LuYO4 (Cm), (010) surface, 5.4 Å film; r2SCAN+D3(BJ)-ATM; E_surf 1.72 J m⁻²
(100) NiAg₂Al₄ surface (I4mm), 5.7 Å thick; r²SCAN (remark: doubtful: it includes the strain energy of another functional's geometry); E_surf 1.00 J m⁻²
(010) Mg₈Au₃Sn₂ surface (Cmmm), 13.7 Å thick; r2SCAN+D3(BJ) (remark: doubtful: it includes the strain energy of another functional's geometry); E_surf 1.02 J m⁻²
(0001) YZr₃ surface (P6₃/mmc), 5.2 Å thick; mBEEF (remark: doubtful: it includes the strain energy of another functional's geometry); E_surf 1.22 J m⁻²
potassium hexafluoronickelate(IV) (Fm3̄m), (110) surface, 5.7 Å thick; r²SCAN; E_surf 0.24 J m⁻²
(010) Pd₄CuSn surface (C2/m), 4.3 Å thick; AM05 (remark: doubtful: it includes the strain energy of another functional's geometry); E_surf 1.77 J m⁻²
(100) Ag₄Zn₅ surface (I4/mmm), 12.4 Å thick; PET-OMat-S (machine-learned potential); E_surf 0.83 J m⁻²
(010) Ta₂SnO₆ surface (C2/m), 3.8 Å thick; r²SCAN; E_surf 0.60 J m⁻²